{"compound": "a-InGaZnO4", "system": "In atom (neighbours O at 2.05, 2.07, 2.16 and 2.18 Å; nearest metal Ga at 3.03 Å; 2.17 Å from the defect) at an O vacancy (charge +1; the missing O was bonded to 1 In, 1 Ga and 1 Zn; nearest metals Ga at 1.7 Å, Zn at 2.1 Å, In at 2.2 Å, Zn at 2.8 Å and Zn at 3.0 Å)", "method": "LAK on r2SCAN geometries", "remark": "a learned potential made the glass; this form is never the stable one in HSE06", "s-orbital spin population in the atom's PAW sphere [electrons]": 0.009, "np↑ − np↓ within the atomic PAW sphere [electrons]": 0.014, "d contribution to the atomic spin moment inside the PAW sphere [electrons]": 0.008}
{"compound": "CH3C(N)NC(CH2)CH2(a) → CH2C(CH2)N(a) + CH3CN(a) on the copper (111) surface", "method": "harmonic transition-state theory on rev-vdW-DF2", "remark": "this method missed its lab check on barriers", "log10 kf(200 °C) in s⁻¹": 0.4, "log10 kf(300 °C) in s⁻¹": 2.7, "log10 kf(400 °C) in s⁻¹": 4.4, "lg(k_rev/s⁻¹) at 300 °C, site-normalised, unit coverages": 9.3}
{"compound": "OH-terminated amorphous SiO2 (4.1 OH nm⁻²)", "system": "reaction O-H* + TaCl5 → O-TaCl4* + HCl at a full inhibitor layer of (dimethylamino)trimethylsilane (bound by SiMe3(NMe2) + H* → SiC3H9* + C2H7N; 2.8 per nm²), less one molecule per cell,, lateral cell area: 1.45 nm²", "method": "r2SCAN+rVV10", "remark": "one patch of a glass that a learned potential made; the slab has a lower form", "reacting H···Cl separation at the transition state [Å]": 1.48, "reacting Ta···O separation at the transition state [Å]": 2.03, "reacting O···H separation at the transition state [Å]": 1.35, "reacting Ta···Cl separation at the transition state [Å]": 2.63}
{"compound": "hydrogen-passivated Si0.5Ge0.5(100)-2×1 surface (one H on each dimer atom)", "system": "surface Si atom (bonded to 2 Si and Ge, and to O of the adsorbate; 1.3 Å below the adsorbate-free surface's top heavy atom) beside reacted N2O (split into N2 (with no bond to the surface) and O (on Si)), adsorption density 0.82 nm⁻²", "method": "r2SCAN+rVV10", "remark": "one random arrangement of the alloy; other products may be lower", "Si-Si bond length (min) [Å]": 2.37, "length of the longest silicon–silicon bond [Å]": 2.38, "bond length d(Si-Ge) [Å]": 2.38, "Si(surface)-O(adsorbate) bond distance [Å]": 1.65}
{"compound": "OsSi", "space_group": "Pm-3m", "system": "Os_Si", "method": "RPBE + dilute-defect thermodynamics with r2SCAN vibrations", "remark": "not checked against measurements; uses lower magnetic states in which it wasn't relaxed", "log10 of the equilibrium defect site fraction (per lattice site) at 400 °C, on-stoichiometry": -26.5, "log10 ceq (per lattice site) at 400 °C, Os-rich by 0.2 at.%": -17.1, "log10 ceq (per lattice site) at 400 °C, Si-rich by 0.2 at.%": -35.8}
{"compound": "Mo(110) (clean surface)", "system": "reaction MoO2(acac)2 → MoO(acac)2* + O* (MoO2(acac)2 = bis(acetylacetonato)dioxomolybdenum), lateral cell area: 1.54 nm²", "method": "optB88-vdW//r2SCAN+rVV10", "remark": "r2SCAN+rVV10 missed its lab check on barriers; a higher saddle may lie on the way; a lower path may exist; an unconfirmed saddle; other bonds change too", "transition-state energy relative to the separated reactants [eV]": -5.66, "highest barrier measured from an on-path minimum [eV]": 0.00}
{"compound": "monoclinic Ga2O3", "system": "In_Ga, energetically preferred configuration in each charge state", "method": "DD-r2SCAN", "remark": "not checked against measurements", "relaxation volume ΔV_rel of the 0 charge state [Å3]": 8.4, "formation energy sensitivity to equibiaxial tensile strain in the (001) plane for the defect with charge 0, ∂E_form/∂ε [meV/%]": -156, "formation energy change per unit tensile strain under [100] uniaxial stress, defect charge 0 [meV/%]": -33}
{"compound": "OH-terminated amorphous HfO2 (6.7 OH nm⁻²)", "system": "reaction Ru(tmm)(CO)3 → Ru(tmm)(CO)2* + CO (Ru(tmm)(CO)3 = tricarbonyl(trimethylenemethane)ruthenium) at a full inhibitor layer of ethanol (bound by EtOH + OH* → C2H5O* + H2O; 5.9 per nm²), less one molecule per cell,, 1.19 nm² surface unit cell, gas-phase pressure of 10 Pa", "method": "transition-state theory on rev-vdW-DF2//r2SCAN+rVV10", "remark": "not checked against measurements; one patch of a glass that a learned potential made; with estimated vibrations", "log10 of net reaction events per site per second at 150 °C, disregarding competing reactions": -25.5, "log10 of net reaction events per site per second at 250 °C, disregarding competing reactions": -20.6, "log10 of net reaction events per site per second at 350 °C, disregarding competing reactions": -17.3}
{"compound": "N-terminated rock-salt TiN(111) / bcc Mo(110) junction", "system": "bottom layer first, 9 lower to 10 upper surface cells, strain at most 0.7%, close-packed rows parallel", "method": "DFT-r2SCAN", "remark": "an idealized interface", "area-normalized net Bader charge of the bottom TiN slab [e/nm²]": -9.8, "Bader charge per area on the upper Mo (positive = electron loss) [e/nm²]": 9.8}
{"compound": "hexagonal La2O3", "space_group": "P-3m1", "system": "Bi_La, energetically preferred configuration in each charge state", "method": "DFT-HSE06", "remark": "not checked against measurements", "relaxation volume for q = +2, EF at the VBM [Å3]": 5.0, "trace of the relaxation volume tensor for q = +2, EF at the CBM [Å3]": 6.7, "slope of defect formation energy vs. (001) biaxial tensile strain, charge state +2, Fermi level at VBM [meV/%]": 106, "strain derivative of the defect formation energy for uniaxial stress along [100] (tensile strain positive), charge state +2, EF at the VBM, minimum over defect orientations [meV/%]": 14, "formation energy change per unit tensile strain under [100] uniaxial stress, highest value over orientations, q = +2, EF at the valence band maximum [meV/%]": 20}
{"compound": "MoO2Cl2 on hydroxylated bixbyite In2O3(111) with 3.4 bridging OH per nm²", "system": "intact molecule, surface coverage 0.56 nm^-2", "method": "HSE06-D3//r2SCAN+rVV10", "remark": "not checked against measurements; a bond of the surface opens", "adsorption energy, defined as E(adsorbate/surface) − E(surface) − E(free adsorbate) [eV]": -3.02}
{"compound": "NiSi", "space_group": "Pnma", "system": "Zn_Ni, element-rich limits at μi = μi(pure element) or where a vacancy formation energy reaches zero, other compounds neglected", "method": "RPBE on r2SCAN geometries", "remark": "not checked against measurements", "solution energy of Zn under Ni-rich conditions, relative to bulk Zn [eV]": 2.19, "solution energy of Zn under Si-rich conditions, relative to bulk Zn [eV]": 1.26}
{"compound": "hydroxylated monoclinic ZrO2(-111), with 4.5 bridging OH per nm²", "system": "bis(ethylcyclopentadienyl)ruthenium adsorbed on a full inhibitor layer of 3-hexyne (bound by hexyne + H* → C6H11*; 3.0 per nm²), 1.33 nm² cell", "method": "r2SCAN+rVV10", "remark": "not checked against measurements", "ΔE_ads for the molecularly adsorbed state (negative = stable) [eV]": -0.68}
{"compound": "wurtzite BeO", "space_group": "P63mc", "system": "Ta on Be's site", "method": "DFT-HSE06", "shortest Ta–O bond length, q = +3 [Å]": 1.85, "magnitude of the Ta displacement from its lattice site for defect charge +3 [Å]": 0.21, "shortest Ta–O bond length, q = +2 [Å]": 1.85, "magnitude of the Ta displacement from its lattice site for defect charge +2 [Å]": 0.28, "shortest Ta–O bond length, q = +1 [Å]": 1.95, "magnitude of the Ta displacement from its lattice site for defect charge +1 [Å]": 0.27}
{"compound": "diffusion of the interstitial H along the Σ7 (321)[-111] symmetric tilt grain boundary in diamond-cubic Si", "system": "charge +1", "method": "DFT-HSE06", "remark": "not checked against measurements; no finite-size charge correction", "migration barrier along [-111] [eV]": 0.98, "migration barrier along [1-45] [eV]": 0.98, "lowest-direction migration energy relative to bulk [eV]": 0.48}
{"compound": "wurtzite GaN", "space_group": "P63mc", "system": "Ru_Ga, q = +1", "method": "DFT-r2SCAN", "remark": "such values missed their lab check", "N 1s binding-energy shift from the defect-free crystal in the initial-state approximation (average of 3 atoms 1.9 Å from the defect center) [eV]": 1.15, "initial-state shift in N 1s core-electron binding energy (ΔCEBE) from its perfect-crystal value, for a single atom 2.0 Å from the defect center [eV]": 1.03, "initial-state shift in N 1s core-electron binding energy (ΔCEBE) from its perfect-crystal value, for a single atom 3.1 Å from the defect center [eV]": 0.50}